Simulation summary

| crystal | symmetry | system | method | remark | formation energy [eV/atom] |
|---|---|---|---|---|---|
| rhombohedral Pd3Se5Te | R3 | - | r²SCAN-L | doubtful: it includes the strain energy of another functional's geometry | -0.28 |
| hexagonal strontium palladium oxide SrPdO3 | P63/mmc | - | SevenNet-0 (machine-learned potential) | - | -1.36 |
| tetragonal TaNi2Al3 intermetallic | P4/mmm | - | DFT (PBEsol) | - | -0.54 |
| monoclinic Bi2SSeTe | C2/m | - | r²SCAN+D3(BJ) | doubtful: it includes the strain energy of another functional's geometry | -0.41 |
| orthorhombic Au2BiK4P | Amm2 | - | r2SCAN meta-GGA | - | -0.55 |
| triclinic hafnium zirconium silicide HfZr3Si8 | P-1 | - | DFT-LDA | doubtful: it includes the strain energy of another functional's geometry | -0.74 |
| Sc2InS | R-3m | - | r²SCAN+D3(BJ)-ATM | - | -1.39 |
| Ag3SCl2 | Immm | - | HSE06 hybrid DFT | doubtful: it includes the strain energy of another functional's geometry | -0.29 |
| rhombohedral Ag2NiAl4 intermetallic | R-3m | - | PET-OMat-S (machine-learned potential) | - | -0.14 |
| monoclinic beryllium magnesium zinc sulfide Be2Mg5ZnS8 | C2 | - | DFT (PBEsol) | - | -1.23 |
| rhombohedral Al4AsBi6In3 | R3m | - | PET-OMAD-S (machine-learned potential) | - | 0.07 |
| TiNb2Cd | P42/mmc | - | HSE06 hybrid DFT | - | 0.15 |
| triclinic thallium yttrium bismuth sulfide Tl2YBiS4 | P-1 | - | HSE06 hybrid DFT | doubtful: it includes the strain energy of another functional's geometry | -0.83 |
| Sc2Ir | I4/mcm | - | r2SCAN meta-GGA | - | -0.86 |
| monoclinic Hf2NbSSe2Te3 | Cm | - | rVV10 | - | -0.89 |
| tetragonal Sr2AgAuBi2 intermetallic | P-4m2 | - | DFT (PBEsol) | - | -0.64 |
| tetragonal AtO4Sc3 | P4/mmm | - | DFT (PBEsol) | - | -3.06 |
| rhombohedral Bi2SSe2 | R3m | - | rev-vdW-DF2 | - | -0.41 |
| rhombohedral titanium vanadium tin sulfide TiVSnS6 | R3 | - | r2SCAN meta-GGA | doubtful: it includes the strain energy of another functional's geometry | -0.91 |
| Lu2AsTe | P3m1 | - | r2SCAN meta-GGA | - | -1.56 |
| rhombohedral rubidium chloride RbCl3 | R-3m | - | DFT (PBEsol) | - | -1.07 |
| cubic potassium palladium hydride K2PdH6 | Fm-3m | - | DFT (PBEsol) | - | -0.29 |
| rhombohedral scandium cobalt fluoride ScCoF6 | R-3 | - | DFT (PBEsol) | - | -2.80 |
| tetragonal barium chromium sulfide BaCrS2 | P4/nmm | - | DFT (PBEsol) | - | -1.32 |
| monoclinic Li3NbS2Se2 | Cc | Cc ordering, 67% unlike pairs | HSE06 hybrid DFT | - | -1.21 |
| tetragonal barium gold lead arsenide Ba2Au3Pb4As | P-4m2 | - | r2SCAN meta-GGA | - | -0.52 |
| orthorhombic CrMnIrNi intermetallic | Pmmm | - | PET-OMat-S (machine-learned potential) | not the ground state | -0.16 |
| orthorhombic CIrMgNiRu | Pmmm | - | DFT (PBEsol) | - | -0.06 |
| rhombohedral Sc4PdAg2Ga intermetallic | R-3m | - | r²SCAN-L | - | -0.48 |
| trigonal ruthenium silicide Ru2Si3 | P-3m1 | - | DFT (PBEsol) | - | -0.44 |
| Ta4VFe3 | I4/mmm | - | MACE-MPA-0 (machine-learned potential) | - | -0.13 |
| hexagonal MnGa2Al6 intermetallic | P-62c | - | DFT (PBEsol) | - | -0.03 |